DFT results

* (0001) face of hexagonal-phase La2O3 after hydroxylation, with OH at an areal density of 10.0 nm⁻², C atom (in C7H12NOZr; bonded to 3 H and N; one of 2 alike) of the adsorbed product of the step O-Zr(C5H5)(NMe2)2* + H2O → O-Zr(C5H5)(NMe2)(OH)* + HNMe2 (earlier: ZrCp(NMe2)3 binds at O-H and loses NMe2 as HNMe2), coverage 0.83 per nm²: r²SCAN on r²SCAN+rVV10 geometries (remark: one of several forms of this termination; the surface is metastable, as it has a lower form; the product may have lower forms) Bader charge on C in the ground state 0.37 e
* rutile SnO2, Zn substituting for Sn, net spin 1 μB at charge -1 and 0 μB at charge -2: DFT (r2SCAN) ΔQ in the one-dimensional configuration coordinate diagram (-1/-2) 1.04 amu^½ Å, maximum ionic displacement between the -1 and -2 charge states 0.06 angstrom
* (10-14) surface of MnCl2, reaction MnH* + Cl* → Mn vacancy + MnHCl(g) at a top Mn atom (originally bonded to 5 Cl), 1.58 nm² cell: HSE06-D3(BJ)//r²SCAN+rVV10 (remark: not checked against measurements) energy change on desorption of the etch product 2.70 eV
* the first transition state in the aqueous cleavage of the Si-H bond of Si(SiH3)3-H (a cluster model of silicon) by F⁻, 2 further explicit waters, etchant at 1 mol/L, associative path; at this point: Si-F forms: ωB97M-V/SMD//B3LYP-D4 Wiberg index of the scissile Si–H bond to the leaving group 0.93, q_IAO(central Si) 0.23 e, leaving-hydrogen IAO charge -0.13 e, Si-F WBO (bond being formed) 0.16
* a-AlOF, ligand transfer F* + HI → I* + HF, which hands I to a top Al atom (originally bonded to 4 F and 2 O), 1.39 nm² cell: transition-state theory on ωB97M-V//r²SCAN+rVV10 (remark: r2SCAN+rVV10 missed its lab check on barriers; a higher saddle may lie on the way; a lower path may exist; one site of one small amorphous model; the barrier may be largely the molecule's release from another site; the products lie above the transition state; the starting site has a lower form) log10 of the rate of passing over the activation barrier in s⁻¹ per available site, gas reactant at 1 Torr, 150 °C -3.5, log10 of the rate of passing over the activation barrier in s⁻¹ per available site, gas reactant at 1 Torr, 250 °C -2.5, log10 of the rate of passing over the activation barrier in s⁻¹ per available site, gas reactant at 1 Torr, 350 °C -1.8, log10 of the rate constant (s⁻¹) from the adsorbed state at 150 °C 0.2, log10 of the rate constant (s⁻¹) from the adsorbed state at 250 °C 2.5, log10 of the rate constant (s⁻¹) from the adsorbed state at 350 °C 4.1
* outward diffusion of H at the TiN(100) surface, 1.4 H atoms/nm², from its most stable site 2.15 to 4.3 Å deep to that up to 2.15 Å deep, no tunneling: r²SCAN+rVV10 + harmonic transition-state theory on rescaled rev-vdW-DF2 geometries and vibrations (remark: not checked against measurements) log₁₀(k/s⁻¹) at 200 °C 4.3, log₁₀(k/s⁻¹) at 300 °C 5.8, log₁₀(k/s⁻¹) at 400 °C 7.0
* OH⁻-mediated Al–As bond scission in the AlAs model cluster AlCl2(H2O)-AsH2 in water, 3 further explicit waters, etchant at 1 mol/L, hydrolysis: r²SCAN-D4/SMD//B3LYP-D4 (remark: this method missed its lab check; the metal has fewer neighbors than in many solids, so may react far more easily than its film; the metal may hold too few waters; ωB97M-V's barriers on metals are below measured ones) activation free energy at 25 °C (largest rise from the reactants or any earlier minimum) 34.8 kJ mol⁻¹, base-10 logarithm of the per-bond Eyring rate in s⁻¹ at 25 °C and an etchant concentration of 1 mol L⁻¹ 6.7
* SiH4* → SiH3* + H* on O-precovered, Si-terminated tetragonal WSi2(112) (14.5 O/nm²), 1.24 nm² cell: rev-vdW-DF2 (remark: this method missed its lab check on clean surfaces' barriers; the layer has a lower arrangement that the search missed; the barrier may be too high, as the path starts above the reactants' lowest state; the surface itself rearranges; the layer rearranges into a higher form than its reference, and a lower one may exist; may include a further rebuilding of the surface; it binds differently on the clean surface) change in transition-state energy from the clean surface, with both energies relative to the gas 1.59 eV
* unfunctionalized MgO(100), ordered monolayer of the alcohol C8H18O (R-OH → RO* + H*, R = octyl, H* on a surface anion), 3.25 molecules per nm², 2 per cell: BEEF-vdW on rev-vdW-DF2 geometries (remark: not checked against measurements; protons moved, so the layer isn't quite the equation's product) energy change per molecule on reaction of the gas with the uncoated surface (negative if energy is released) -1.00 eV
* a-InGaO (In:Ga = 1:2), O atom (neighbours Ga at 1.82 Å (which has 4 O), Ga at 1.85 Å (4 O), In at 2.16 Å (6 O); 3.89 Å from the defect) at an O vacancy (charge +2; the missing O was bonded to 1 In and 2 Ga; nearest metals Ga at 2.1 Å, Ga at 2.2 Å, In at 2.9 Å, In at 3.3 Å and Ga at 3.4 Å), 1 eV broadening, energy scale calibrated to ZnO's measured peak: r²SCAN with half a core hole (remark: not checked against measurements; a learned potential made the glass) O K-edge absorption cross section at the 1st of 4 peaks 1.07 Mb, σ_peak (O K-edge, 2nd of 4 peaks) 0.94 Mb, O K-edge XANES intensity at the top of peak 3 of 4 (as a cross section) 0.93 Mb, σ_peak (O K-edge, peak 4 of 4) 1.08 Mb
* Zn2SnO4 (P4122) with 3.12% of the O sites occupied by Cl (1.5×10²¹ cm⁻³), periodic array of neutral dopants, site beside 3 Zn and 1 Sn, at the undoped r2SCAN lattice, site symmetry 1, no spin-orbit coupling: HSE06 on r²SCAN geometries (remark: not checked against measurements) VBM energy of the doped crystal relative to the pristine VBM, after alignment at the host cores -0.054 eV, remaining spectral weight at the top of the valence band 94 %, proportion of the VBM wavefunction residing on Cl 0.9 %, shift of the conduction band minimum on doping, referenced to the host atomic cores -0.162 eV, Bloch character retained by the conduction band edge 98 %, Cl-projected weight of the conduction-band edge 1.5 %
* elementary step Si2H6* → SiH3SiH2* + H* on Mo3Si(110) (Si termination) with N(CH3)2 pre-adsorbed at 3.7 per nm², 1.35 nm² cell: r²SCAN+rVV10//rev-vdW-DF2 (remark: the same calculation in rev-vdW-DF2 missed its lab check on clean surfaces' barriers; the layer rearranges into a higher form than its reference, and a lower one may exist; an adsorbate has partly split; the saddle has no imaginary mode on a rigid slab; the search may have missed a lower arrangement of the layer) reverse barrier referenced to the products adsorbed separately 0.49 eV
* wurtzite ZnO (P63mc), Sr substituting for Zn, neutral, 1e20 defects/cm³: PBEsol (partly with r²SCAN force constants) + T-matrix and Boltzmann transport (remark: the same calculation in r2SCAN missed its lab check; the longest shear waves are probably too slow) average rate of phonon scattering by defects at 0.5 THz 0.11 ns⁻¹, average rate of phonon scattering by defects at 1 THz 2.2 ns⁻¹
* monoclinic HfO2 (P21/c), Lu on Hf's site next to W on Hf's site, charge -1, spin 1, about C1 symmetry, nucleus: Hf with 7 O at 2.05 to 2.25 Å, 3.41 Å from the atom with the most spin: hybrid DFT (HSE06) (remark: hardly checked against measurements for such a metal; the isotropic part lacks core polarization) ¹⁷⁷Hf isotropic hyperfine parameter a_iso 7.82 MHz, dipolar ¹⁷⁷Hf hyperfine coupling constant T (A∥ = a_iso + 2T) -0.24 MHz
* amorphous In-Ga-Zn oxide (In:Ga:Zn = 1:4:1), In atom (with a share of the trapped electrons; neighbours O at 2.03, 2.14 and 2.19 Å; nearest metal Ga at 2.53 Å; 3.4 Å from the defect) at interstitial H (charge -1; as a hydroxyl; nearest metals Ga at 2.5 Å, Ga at 2.7 Å, In at 2.7 Å, In at 2.7 Å and Zn at 2.8 Å): r²SCAN ΔSCF (remark: not checked against measurements; a learned potential made the glass; metals trap two of the electrons, and in HSE06 such forms are almost never as stable as charge +1; includes a lasting rearrangement of the glass; without the cell's charged background, about 0.2 eV higher per unit of positive charge) In 3d core-level shift (CLS) from the mean In binding energy in the pristine film -0.25 eV
* CH3O adlayer/Al-terminated D0₂₃-ZrAl3(110), 1.47 nm² cell: r²SCAN+rVV10//rev-vdW-DF2 (remark: not checked against measurements; the surface itself rearranges; may be far too high, as forms that rebuild the surface were set aside) mean formation energy per adsorbate at 11.6 per nm², referenced to CH4(g), H2O(g) and H2(g) -0.05 eV, mean formation energy per adsorbate at 12.9 per nm², referenced to CH4(g), H2O(g) and H2(g) 0.14 eV